First-principles data

## La2Pd2AsPO2 [#99], at 300 K
r2SCAN results
remark: metallic, and in good metals electrons carry most of the heat; the lattice part leaves out scattering by electrons, so may be too high
lattice thermal conductivity: 3.3 W/(m K)
isotopically pure lattice thermal conductivity: 3.3 W/(m K)
lattice thermal conductivity in 100 nm grains: 2.6 W/(m K)
lattice thermal diffusivity: 1.6 mm²/s
isochoric heat capacity: 2.06 MJ/(m³ K)
heat capacity weighted anharmonic linewidth percent of frequency: 2.9

## CsKNaSb [P-3m1]
r2SCAN+rVV10 results
isochoric specific heat at 298 K: 0.309 J/(g K)

## Sc2SiO5 [#141]
r2SCAN results
highest phonon frequency: 1041 cm-1
highest longitudinal phonon frequency at gamma: 1016 cm-1
mean phonon frequency: 433 cm-1
Debye temperature of the mean phonon frequency: 831 K
widest phonon gap: 225 cm-1
zero point energy: 80.6 meV/atom

## Ba2NiP2 [#12]
r2SCAN+rVV10 results
volume: 24.9 Å³ per atom

## Sr3Mg2Cu2P4 [P-3m1]
r2SCAN results
rms displacement at 298 K (Sr, c): 0.087 Å
rms displacement at 298 K (Sr, perpendicular to c): 0.088 Å
rms displacement at 298 K (Mg, c): 0.089 Å
rms displacement at 298 K (Mg, perpendicular to c): 0.089 Å
rms displacement at 298 K (Cu, c): 0.094 Å
rms displacement at 298 K (Cu, perpendicular to c): 0.097 Å

## CsSiB3O7 [#33]
r2SCAN results
remark: without LO-TO splitting
highest zone-center phonon: 1522 cm⁻¹

## elpasolite Rb2NaBiF6
r2SCAN results
energy above hull: 16 meV/atom
cohesive energy: 3.85 eV/atom
density: 4.74 g/cm³
formation energy with spin-orbit coupling: -2.777 eV/atom

## InGa3Sb4 [#215]
HSE06 results
electronic permittivity: 14.3
refractive index: 3.78
birefringence: 0.000
reflectance below the gap: 0.338
electronic polarisability: 46.7 Å³ per formula unit

## Mn2TiO6 [P-31m], at 600 K
r2SCAN+U results
lattice thermal conductivity (a): 7.6 W/(m K)
lattice thermal conductivity (b): 7.6 W/(m K)
lattice thermal conductivity (c): 6.5 W/(m K)

## MgGa2Te4 [R-3m], at 300 K
r2SCAN+rVV10 results
frequency below which heat is carried in 100 nm grains (50%): 50 cm-1
frequency below which heat is carried in 100 nm grains (90%): 81 cm-1

## Li4Ca2MgSi2N6 [#12]
r2SCAN results
rms displacement at 298 K (N, a): 0.074 Å
rms displacement at 298 K (N, b): 0.068 Å
rms displacement at 298 K (N, c): 0.071 Å

## SnGe4Te4Se [#160]
HSE06 + spin-orbit coupling results
undoped conductivity over relaxation time (a, 300 K): 3.1e-05 ×10¹⁸ per Ω m s
undoped conductivity over relaxation time (a, 600 K): 0.033 ×10¹⁸ per Ω m s
undoped conductivity over relaxation time (a, 900 K): 0.45 ×10¹⁸ per Ω m s